Simulation summary

With HSE06, we obtain for the neutral Mg_V defect in monoclinic MgV2O6 (space group C2/m) (27-atom cell) a theoretical widest gap in the density of states around EF of 3.388 eV, a theoretical gap between the highest occupied and lowest unoccupied levels of 3.388 eV, a total magnetic moment per cell of 1 μB and a maximum local spin moment of 0.419 μB. Calculations on Cs2TiBrI4Cl (space group Cm) with HSE06+D3(BJ)-ATM yield a theoretical energy gap of 1.52 eV.